Task: estimate the RPBE//PBE0-D3(BJ) result for the gas-phase reaction cyclo[CH(SiCl3)CHCHCHCH] → cyclo[C(SiCl2)CHCHCHCH] + HCl (remark: not checked against measurements).
Answer: 298 K enthalpy of reaction 236.9 kJ mol⁻¹

Task: estimate the RPBE//PBE0-D3(BJ) result for the gas-phase reaction NCCHO → NCCO + H (remark: not checked against measurements).
Answer: 298 K enthalpy of reaction 342.2 kJ mol⁻¹

Task: estimate the ωB97M-V//PBE0-D3(BJ) result for the gas-phase reaction Al(iPr-amd)3 + H2O → Al(OH)(iPr-amd)2 + HiPr-amd (iPr-amd: N,N'-diisopropylacetamidinato) (remark: not checked against measurements).
Answer: molar enthalpy of reaction, Δ_rH_m, at 298 K 4.4 kJ mol⁻¹, Gibbs free energy of reaction at 298 K and 1 bar -23 kJ mol⁻¹, Gibbs free energy of reaction at 500 K and 1 bar -40 kJ mol⁻¹ and Gibbs free energy of reaction at 700 K and 1 bar -57 kJ mol⁻¹

Q: What does ωB97M-V//PBE0-D3(BJ) in PySCF give for the gas-phase reaction Si2H6 + H2O → SiH2(SiH3)(OH) + H2?
A: The molar enthalpy of reaction, Δ_rH_m, at 298 K is -63.1 kJ mol⁻¹.

Task: estimate the r2SCAN-D4//ωB97X-D3(BJ) result for the addition reaction WOCl4 + CH3OH → W(CH3O)(OH)Cl4 in the gas phase (remark: not checked against measurements).
Answer: H(products) − H(reactants) at 298 K -50.9 kJ mol⁻¹

Q: What does ωB97M(2)//PBE0-D3(BJ) give for the gas-phase reaction ZrCl3(NEtMe) → ZrCl3(NHMe) + C2H4 (remark: not checked against measurements)?
A: The molar enthalpy of reaction, Δ_rH_m, at 298 K is 93.6 kJ mol⁻¹.

Task: estimate the RPBE//PBE0-D3(BJ) result for the gas-phase reaction AlH(CH3)F → Al(CH3)F + H (remark: not checked against measurements).
Answer: 298 K enthalpy of reaction 322.5 kJ mol⁻¹

Q: What does CCSD(T)//PBE0-D3(BJ) give for the gas-phase reaction Ti(NHEt)(NMe2)3 → Ti(NH2)(NMe2)3 + C2H4 (remark: not checked against measurements)?
A: The molar enthalpy of reaction, Δ_rH_m, at 298 K is 68.0 kJ mol⁻¹.

Task: estimate the CCSD(T)//PBE0-D3(BJ) result for the gas-phase reaction C6H6 → cyclo[CCCHCHCHCH] + H2 (remark: not checked against measurements).
Answer: 298 K enthalpy of reaction 377.7 kJ mol⁻¹

Q: What does rev-vdW-DF2//PBE0-D3(BJ) give for the gas-phase reaction Hf(N(CH3)2)4 → HfH(N(CH3)2)3 + CH3NCH2 (remark: not checked against measurements)?
A: The 298 K enthalpy of reaction is 180.2 kJ mol⁻¹.

Q: What does ωB97M-V//ωB97X-D3(BJ) give for the gas-phase reaction Ru(acac)2(CO) + SiH3OH → RuH(OSiH3)(acac)2(CO) (second reactant: a molecular model of a lone silanol, in its smallest model; surface modeled: silica; acac: acetylacetonate) (remark: not checked against measurements; the product's new H bridges the metal and a ligand's carbon; a species has a lower, rearranged form)?
A: The H(products) − H(reactants) at 298 K is 93.2 kJ mol⁻¹, the ΔG_rxn (100 °C, 1 bar) is 159.4 kJ mol⁻¹, the ΔG_rxn (200 °C, 1 bar) is 177.8 kJ mol⁻¹, the ΔG_rxn (300 °C, 1 bar) is 196.1 kJ mol⁻¹ and the ΔG_rxn (400 °C, 1 bar) is 214.4 kJ mol⁻¹.

Q: What does r2SCAN-D4//ωB97X-D3(BJ) give for the gas-phase reaction Hf(N(CH3)2)3Cp + SiH3OH → Hf(N(CH3)2)3(OSiH3) + CpH (second reactant: a molecular model of a lone silanol, in its smallest model; surface modeled: silica) (remark: not checked against measurements)?
A: The H(products) − H(reactants) at 298 K is -20.7 kJ mol⁻¹.